Simulation summary

compound; functional; remark; result
PtSeS/Cu2WS4 van der Waals heterostructure; r2SCAN+rVV10 with HSE06 band edges; this method failed a lab check: barrier for holes; VBO (Cu2WS4 relative to PtSeS) 0.305 eV
In2Se3-tet/HfS2 van der Waals heterostructure; r2SCAN+rVV10 with HSE06 band edges; this method failed a lab check: barrier for holes; VBO (HfS2 relative to In2Se3-tet) -1.32 eV
SnSb2Te4/InSe van der Waals heterostructure; r2SCAN+rVV10 with HSE06 band edges; this method failed a lab check: barrier for holes; VBO (InSe relative to SnSb2Te4) -1.43 eV
WTeSe/GaS van der Waals heterostructure; r2SCAN+rVV10 with HSE06 band edges; this method failed a lab check: barrier for holes; VBO (GaS relative to WTeSe) -1.43 eV
YOI on SiH; r2SCAN+rVV10 with HSE06 band edges; this method failed a lab check: barrier for holes; VBO (SiH relative to YOI) 1.29 eV
Bi2Te2Se/MoSe2 van der Waals heterostructure; r2SCAN+rVV10 with HSE06 band edges; this method failed a lab check: barrier for holes; VBO (MoSe2 relative to Bi2Te2Se) 0.0354 eV
CH on MoSi2N4; r2SCAN+rVV10 with HSE06 band edges; this method failed a lab check: barrier for holes; VBO (MoSi2N4 relative to CH) -0.633 eV
YOBr/ZrNBr van der Waals heterostructure; r2SCAN+rVV10 with HSE06 band edges; this method failed a lab check: barrier for holes; VBO (ZrNBr relative to YOBr) 0.991 eV